Computed values

compound, symmetry, system, theory, result
MgZn4Se3Te2, Cm, -1% biaxial strain in the (001) plane, PBEsol, lowest optical phonon at the zone centre (negative if imaginary) 45.14 cm⁻¹
zirconium titanium nitride (ZrTi2N3), P4/nmm, -, PET-OMat-S (machine-learned potential), volume 11 Å³/atom